Simulation summary

Crystal	Space group	Case	Theory	Result	experiment
C2Co6MgTi	P4/mmm	-	PBEsol	bulk modulus 240 GPa	-
AsGa2N	P3m1	-	PBE+D3	volume 17.0 Å3/atom	-
safflorite (cobalt diarsenide)	Pnnm	-	PBE	volumetric mass density 7.350 g/cm³; ⟨dNN⟩ 2.354 Å; a 5.116 Å; lattice parameter b 5.906 Å; lattice constant c 3.122 Å; mean bond length between the Co site and its 6 nearest neighbours 2.367 Å	density = 7.2 g/cm³ (orthorhombic)
LaBiFe2O6	R3	spins ferromagnetic	PBEsol	density of states N(E) averaged over approximately EF ± 0.2 eV 0.424 states/eV per atom; electron spin polarization in an energy window around EF -99.64 %; maximum spin magnetic moment on a single atom 3.251 μ_B	-